Crystal, System, Functional, Remark, Oxygen 1s ionisation energy referred to the adsorbate-free surface's vacuum level after calibration against a single measured line [eV], XPS chemical shift of O 1s from the substrate component [eV]
α-cristobalite SiO₂(101) surface with 4.9 single silanol groups per nm², "surface O atom (bonded to H, and to C of the adsorbate; accepting an H bond from O, donating an H bond to O; 1.0 Å above the adsorbate-free surface's top heavy atom) beside reacted C2H2 (turned into C2H3O (with OH from the slab, on Si)), coverage 0.61 per nm²", HSE06 ΔSCF on r2SCAN+rVV10 geometries, "its lab check passed, but had no case like this; other products may be lower", 538.98, 1.03